formula & space group & system & method & height relative to the unrelaxed step edge [Å] & lateral offset from the unrelaxed step edge toward the lower terrace [Å] & shortest Pt-Cu interatomic distance [Å] \\
\hline
cubic Cu & Fm-3m, cubic & platinum as a solute on the (111) face, unreconstructed (557) slab with close-packed, square-faceted steps and 12.4 Å terraces, Pt incorporated into the step edge on Cu lattice sites at 7.6 Å intervals & DFT (PBEsol) & -0.06 & -0.06 & 2.52 \\